Simulation summary

B3LYP-D4/C-PCM gives the second transition state in the aqueous oxidation of the Si-Si bond of Si(OH)3-SiH3 (a cluster model of silicon) by HO2⁻ (6 further explicit waters, etchant at 1 mol/L, multistep oxidation; at this point: Si-O forms, Si-Si breaks, O-O breaks and H transfer) a length of the Si–Si bond to the leaving group of 2.462 Å and an imaginary frequency magnitude of 475 cm^-1.

B3LYP-D4/C-PCM gives the intermediate in the aqueous oxidation of the Si-Si bond of Si(SiH3)(CH3)(OH)-SiH3 (a cluster model of silicon with carbon) by H2O2 (3 further explicit waters, etchant at 1 mol/L, multistep oxidation; at this point: adduct) a length of the Si–Si bond to the leaving group of 2.394 Å.